DFT results

| crystal | space group | system | theory | result |
|---|---|---|---|---|
| MnFe4Ni5 | #83 | - | PBEsol | density of states within about 0.2 eV of the Fermi level 0.941 states/eV per atom; spin polarisation near the Fermi level 10.79 %; shear modulus (Hill average) 99.75 GPa; Young's modulus (Hill average) 252.6 GPa; elastic constant C11 271.9 GPa; elastic constant C12 102.3 GPa |
| W2CoPt | I4/mmm | (100) surface, 3.8 Å film | BLYP | density of states within about 0.2 eV of the Fermi level 1.067 states/eV per atom |
| (10-11) bcc V surface | - | 10.2 Å thick film | rev-vdW-DF2 | density of states within about 0.2 eV of the Fermi level 1.669 states/eV per atom |
| LaRhGe | #12 | - | PBEsol | density of states within about 0.2 eV of the Fermi level 0.459 states/eV per atom |
| Au2AgZn | #123 | - | WC | density of states within about 0.2 eV of the Fermi level 0.265 states/eV per atom; mean Fermi velocity 10.86 10⁵ m/s |
| CrRh2 | - | (010)-oriented slab, ~14 Å slab cut parallel to {10-10} of the hexagonal parent structure, with Ni occupying the outermost Rh sites | PBEsol | density of states within about 0.2 eV of the Fermi level 1.241 states/eV per atom; spin polarisation near the Fermi level -1.18 % |
| Rh3Pt | I4/mmm | (100) surface, 9.5 Å film | HISS | density of states within about 0.2 eV of the Fermi level 0.816 states/eV per atom |
| (1 1 1) Cu3Ge surface | #221 | 14.8 Å thick film | LDA | density of states within about 0.2 eV of the Fermi level 0.317 states/eV per atom |